DFT results

We ran HSE06 on the cesium gallium neptunium chloride Cs<sub>2</sub>GaNpCl<sub>6</sub> (#225) and found that its theoretical minimum direct band gap is 3.50 eV.

We ran HSE06 on the promethium samarium nitride PmSm<sub>4</sub>N<sub>5</sub> (#79) (remark: 4f levels left out) and found that its theoretical minimum direct band gap is 0.86 eV.

We ran GW (G0W0@r²SCAN) on BaBiO(BO<sub>3</sub>) (#62) and found that its theoretical minimum direct band gap is 5.75 eV, its Z<sub>VBM</sub> is 0.76, its Z<sub>CBM</sub> is 0.83, its theoretical band-gap energy (incl. SOC) is 5.49 eV and its theoretical minimum direct band gap with spin-orbit coupling is 5.54 eV.

When C<sub>15</sub>H<sub>15</sub>NO<sub>6</sub>S (#2) is calculated with HSE06, the theoretical minimum direct band gap is 3.46 eV and the theoretical band-gap energy (incl. SOC) is 3.40 eV.

When Li3Sc3RhO8 (R-3m) is calculated with r2SCAN, the theoretical minimum direct band gap is 0.32 eV.

We ran HSE06 on NH<sub>4</sub>In(C<sub>2</sub>O<sub>4</sub>)<sub>2</sub>·2H<sub>2</sub>O (#180) and found that its theoretical minimum direct band gap is 5.37 eV and its theoretical band-gap energy (incl. SOC) is 5.34 eV.

When Th<sub>2</sub>O(AsO<sub>3</sub>)(AsO<sub>4</sub>) (#8) is calculated with HSE06, the theoretical minimum direct band gap is 4.89 eV, the theoretical band-gap energy (incl. SOC) is 4.69 eV and the theoretical minimum direct band gap with spin-orbit coupling is 4.85 eV.

We ran r2SCAN on the lanthanum tin fluoride LaSnF<sub>7</sub> (#4) and found that its theoretical minimum direct band gap is 6.38 eV and its theoretical band-gap energy (incl. SOC) is 6.38 eV.

We ran HSE06 on monoclinic CsKCoCl4 (P2_1/m, no. 11) and found that its theoretical minimum direct band gap is 4.67 eV.

We ran HSE06 on LaHfTa3O11 (C2) and found that its theoretical minimum direct band gap is 5.11 eV, its theoretical band-gap energy (incl. SOC) is 4.86 eV and its theoretical minimum direct band gap with spin-orbit coupling is 5.02 eV.

When Y<sub>2</sub>O<sub>2</sub>(CO<sub>3</sub>) (#15) is calculated with HSE06, the theoretical minimum direct band gap is 6.16 eV and the theoretical band-gap energy (incl. SOC) is 6.16 eV.

When the thallium strontium plutonium chloride TlSrPuCl<sub>6</sub> (#163) is calculated with HSE06, the theoretical minimum direct band gap is 3.63 eV.

When the indium titanium vanadium chloride InTiVCl<sub>6</sub> (#15) is calculated with HSE06, the theoretical minimum direct band gap is 2.18 eV.

When the cesium titanium fluoride CsTiF<sub>5</sub> (#71) is calculated with HSE06, the theoretical minimum direct band gap is 6.45 eV and the theoretical band-gap energy (incl. SOC) is 6.45 eV.

When K2Th(BO3)2 (R-3m) is calculated with HSE06, the theoretical minimum direct band gap is 5.56 eV, the theoretical band-gap energy (incl. SOC) is 5.56 eV and the theoretical minimum direct band gap with spin-orbit coupling is 5.56 eV.

When the lithium technetium hydride Li<sub>3</sub>TcH<sub>7</sub> (#1) is calculated with HSE06, the theoretical minimum direct band gap is 2.11 eV.